{"formula": "fluorinated m-ZrO2(-111) with 18.0 F/nm²", "case": "reaction Zr* + 4 F* + Hdmae(g) → Zr vacancy + ZrF3(dmae)(g) + HF(g) (dmae = 2-dimethylaminoethoxide) at a top Zr atom (originally bonded to 6 F; already out on the surface, 6.4 Å from its lattice site), rebuilt surface, 1.33 nm² simulation cell", "xc": "r2SCAN+rVV10", "remark": "this method missed its lab check on which materials etch; the surface has many rebuilt forms, and lower ones may exist; the surface is metastable, as it has a lower form", "overall reaction energy, normalised to the number of atoms removed [eV]": 2.24}
{"formula": "β-ZrF4(100) with one additional formula unit of ZrF4", "case": "reaction Zr* + 4 F* + Htfac(g) → ZrF3(tfac)(g) + HF(g) (tfac = trifluoroacetylacetonate) at the added Zr atom (originally bonded to 6 F), surface unit cell of 1.54 nm²", "xc": "HSE06-D3(BJ)//r2SCAN+rVV10", "remark": "r2SCAN+rVV10 missed its lab check on which materials etch", "overall reaction energy, normalised to the number of atoms removed [eV]": 1.51}
{"formula": "CdF2 (bulk)", "sg": "Fm-3m", "case": "etch reaction CdF2(s) + H(Me2amd)(g) → CdF(Me2amd)(g) + HF(g) (Me2amd = N,N'-dimethylacetamidinate)", "xc": "ωB97M-V//r2SCAN+rVV10", "remark": "only r2SCAN+rVV10 has a lab check's verdict", "overall reaction energy, normalised to the number of atoms removed [eV]": 3.05}